Computed values

Crystal; Space group; System; Method; Remark; Result
gaseous Rh(O2CH)2⁻; -; singlet, anion of: bis(formato)rhodium; r2SCAN-D4//ωB97X-D3(BJ); -; electronic energy of the triplet state with respect to the singlet state 0.17 eV
amorphous SiO2 with 4.1 OH/nm²; -; "reaction O-H* + MoO2Cl2 → O-MoO2Cl* + HCl at a full inhibitor layer of pivalic acid (bound by tBuCOOH + OH* → C5H9O2* + H2O; 2.8 per nm²), less one molecule per cell,, 1.45 nm² cell"; HSE06-D3(BJ)//r2SCAN+rVV10; "not checked against measurements; one patch of a glass that a learned potential made; the slab has a lower form"; "ΔETS (vs. separated reactants) 0.00 eV; activation barrier from the adsorbed state 0.82 eV; E(adsorbed products) − E(separated reactants) -0.29 eV; reaction energy including product desorption, relative to the separated reactants -0.25 eV"
Σ13 (510)[001] symmetric tilt grain boundary in fluorite NiSi2; -; -; RPBE; "not checked against measurements; a lower structure may exist; the cut leaves faces that lie above the crystal's plain ones"; W_sep (work of separation) 1.89 J/m²
the reaction CH3N(CH)CH3* → CH3N(C)CH3* + H* on Ru(0001); -; -; r2SCAN+rVV10//rev-vdW-DF2; not checked against measurements; ΔE_rxn (species adsorbed separately) -0.77 eV
amorphous HfO2 with 6.7 F/nm²; -; top Hf atom (originally bonded to 5 F and 1 O) carrying 1 acac (the surface has 1 F fewer), 1.19 nm² cell; r2SCAN+rVV10; "a state may be metastable; one patch of a glass that a learned potential made; the surface is metastable, as it has a lower form"; "Hf Bader charge 2.81 e; sum of the Bader charges of the ligands -0.63 e; displacement of the Hf atom toward the vacuum 0.14 angstrom; shortest bond length between the Hf atom and the surface 1.98 angstrom; no. of Hf-surface bonds left 5"
the gas-phase dissociation GaMe2(nPr) → GaMe(nPr) + CH3; -; -; ωB97M-V//ωB97X-D3(BJ); not checked against measurements; BDE at 0 K 3.24 eV
H-precovered Si(001)-(2×1), reaction site excepted, with one Ge atom as the nearest non-bonded top-layer neighbour of like type; -; reaction Si2H6(g) → SiH3* + SiH3* (dissociative adsorption) at the two atoms of one dimer (bare Si and bare Si), 2.36 nm² cell; rev-vdW-DF2//r2SCAN+rVV10; r2SCAN+rVV10 missed its lab check on barriers; "activation energy from the adsorbed state 0.40 eV; relative energy of the transition state (zero = separated reactants) -0.02 eV; reverse activation barrier Ea(rev) 2.48 eV; overall kinetic barrier (largest cumulative energy climb between any state and a later one) 0.40 eV"
w-Al0.75Sc0.25N:Ga with Ga at 16.7% of cation sites; -; (0001) film at -3% biaxial strain, one quasi-random Al28Sc12Ga8N48 cell; r²SCAN; the same calculation in r2SCAN+rVV10 missed its lab check; electromechanical coupling coefficient k_t² 3.9 %
monoclinic HfO2(001) slab confined between the (001) faces of two Ti3AlC electrodes; -; "added O atom (bonded to 2 Hf at 2.04 to 2.09 Å and 1 Ti at 2.41 Å; 2.1 Å into the monoclinic HfO2(001) from the electrode's outer plane) at interstitial O (2.1 Å into the monoclinic HfO2(001) from the electrode's outer plane) in a stack"; LAK ΔSCF on r2SCAN geometries; "atoms' shifts narrowly missed their lab check; one small model of the interface; includes a wider rearrangement of the stack; the stack's own moments are left out; the shift's zero is unsure by a few tenths of an eV"; O 1s binding energy minus its mean over atoms 3 to 5.5 Å from the metal in monoclinic HfO2(001) without the defect -1.32 eV
gaseous PO(OMe)2; -; name: dimethoxooxophosphorus; ωB97M-V//ωB97X-D3(BJ); not checked against measurements; "vertical IP 8.77 eV; adiabatic IE 7.24 eV; EA (vertical) 1.24 eV; EA (adiabatic) 2.35 eV; vertical detachment energy (VDE) of the anion 3.23 eV"
bare Si(100) p(2x2) slab with tilted dimers; -; one impact of a neutral 15 eV Ar atom, incident along the normal, aimed at a point 0.1 Å from the middle of the widest gap between the top atoms, on a line that passes 2.00 Å from Si 1.4 Å below the top and 0.10 Å from Si 2.7 Å below the top, slab at 0 K, depths below the host's highest atom, negative above it; r2SCAN molecular dynamics; one trajectory, not a mean; "depth z of the projectile 87.7 fs into the simulation 1.50 angstrom; depth z of the projectile 212.7 fs into the simulation 1.26 angstrom; depth z of the projectile 338.7 fs into the simulation 0.24 angstrom; depth z of the projectile 464.7 fs into the simulation -1.24 angstrom; depth z of the projectile 587.7 fs into the simulation -3.04 angstrom"
N2OSi2; Cmc2_1, no. 36; Vac_O–Vac_O center, charge +1, spin 1/2, about Cs symmetry, nucleus: Si with 1 O at 1.63 Å and 3 N at 1.72 to 1.75 Å, 2.99 Å from the atom with the most spin, mean of 2 alike; HSE; "this charge is never the stable one; the isotropic part lacks core polarization"; "²⁹Si A-tensor principal component of least magnitude -6.53 MHz; ²⁹Si principal hyperfine coupling constant (intermediate in magnitude) -6.79 MHz; ²⁹Si HF tensor principal value Aii (largest in magnitude) -9.36 MHz"
gaseous Si(CH2Ph)F3; -; name: (benzyl)trifluorosilane; ωB97M-V//ωB97X-D3(BJ); the ion is at best metastable; r_rms of the extra electron's orbital in the relaxed anion 2.1 angstrom
HfZrO4; Pc; N on O's site next to a vacancy of O, polar orthorhombic phase, Hf and Zr in alternate (001) planes, charge +1, on the O site with 2 Hf at 2.04 to 2.13 Å and 1 Zr at 2.17 Å and the O site with 2 Hf at 2.13 to 2.25 Å and 2 Zr at 2.13 to 2.26 Å; r²SCAN; -; "Bader charge of one O atom 2.9 Å from the defect center -1.34 e; mean QTAIM charge q(O) of 2 atoms 3.2 Å from the centre of the defect -1.33 e; Bader charge of one Zr atom 3.2 Å from the defect center 2.64 e; Bader charge of one O atom 3.3 Å from the defect center -1.33 e; Bader charge of one Hf atom 3.4 Å from the defect center 2.60 e; Bader charge of one O atom 3.6 Å from the defect center -1.37 e"
O vacancy decorated with NH near the interface of amorphous HfO2 on amorphous InGaZn4O7; -; 0.2 Å into the amorphous HfO2 from interface 1; HSE; "one site in one model; the passivant doesn't stay bonded at the defect"; "total spin magnetic moment (q = +1) 1 Bohr magnetons; peak single-atom spin from Hirshfeld population analysis, on N, in the +1 charge state 0.75 Bohr magnetons"
amorphous InGaZnO4 with 6.9 OH/nm²; -; "reaction O-H* + O-MoO2Cl* → (O)2MoO2* + HCl (later ligand exchange; following O-H* + MoO2Cl2 → O-MoO2Cl* + HCl; the grafted Mo is bonded to one O and one OH of the surface), 1.16 nm² cell"; r2SCAN+rVV10; "not checked against measurements; one patch of a glass that a learned potential made"; "reaction energy to the separated products 1.03 eV; reaction energy to the adsorbed products, before desorption 0.54 eV; desorption energy of the gaseous product 0.49 eV"
AlHCl2* → AlHCl* + Cl* on the Al-terminated Al3Ti(110) surface; -; -; rev-vdW-DF2; this method missed its lab check; "activation energy (Ea) relative to the adsorbed reactant state 0.33 eV; transition-state energy referenced to the vapor-phase reactant -1.62 eV"
alpha-Al2O3; -; Ru_i defect, net spin 1 μB at charge +3 and 0 μB at charge +2, in a metastable form at charge +3; DD-r2SCAN; "from an extrapolated curve; such barriers missed their lab check, and real ones can be far lower"; classical h⁺ capture barrier (CCD curve crossing, q_initial = +2) 0.59 eV
BF⁺ + NH3 + 2e⁻ channel in electron ionization of gas-phase BF(NH3); -; -; ωB97M-V//ωB97X-D3(BJ); not checked against measurements; 0 K thermochemical limit for the reaction 11.13 eV
h-BN; -; S_N defect, in the growth that favours it most, with chemical potentials relative to the elements of -0.73 eV for S and -2.56 eV for N; r2SCAN+rVV10 with HSE06 band edges; "not converged with the cell's size; not checked against measurements"; "formation energy E_f of the defect with charge +1 for a Fermi level at the top of the valence band 0.20 eV; formation energy E_f of the defect with charge 0 for a Fermi level at the top of the valence band 4.10 eV; formation energy E_f of the defect with charge -1 for a Fermi level at the top of the valence band 8.50 eV; defect formation energy with EF halfway between the VBM and CBM 2.96 eV"
IrSi; Pnma, no. 62; interstitial nitrogen diffusion, at the highest saddle for diffusion along [010], N next to 2 Si; r²SCAN; rough, from a coarse k-mesh; V_rel 8.1 Å^3
wurtzite OZn; -; Co_Zn defect, charge 0, spin 3/2, about C3v symmetry, nucleus: O with 4 Zn at 1.97 to 1.98 Å, 4.98 Å from the atom with the most spin, mean of 9 alike; DD-PBE0 on HSE06 geometries; -; "¹⁷O isotropic hyperfine coupling constant -0.42 MHz; anisotropic ¹⁷O hyperfine coupling constant b (A∥ = a + 2b) -0.15 MHz; nuclear quadrupole coupling constant of ¹⁷O 0.07 MHz; net spin within the atom's Voronoi cell 0.001 electrons"
amorphous InGaZnO_x (In/Ga/Zn molar ratio 2/1/2); -; "O atom (bonded to 1 In and 3 Zn; 3.73 Å from the defect) at interstitial H (charge +1; as a hydroxyl; nearest metals Ga at 2.3 Å, Zn at 2.5 Å, In at 2.5 Å, Ga at 2.6 Å and Zn at 2.9 Å)"; LAK on r2SCAN geometries; "such values missed their lab check; a learned potential made the glass"; ¹⁷O quadrupole coupling C_Q (eQV_zz/h) 1.46 MHz
Ir(CH2CHCH2)3(ads) → Ir(CH2CHCH2)2(ads) + CH2CHCH2(ads) on mixed-terminated (Al/Ir) IrAl(110); -; -; RPBE//rev-vdW-DF2; "this method puts whole depositions too far uphill; a bond is so stretched that an adsorbate may be little more than its pieces"; ΔE_rxn (species adsorbed separately) -1.94 eV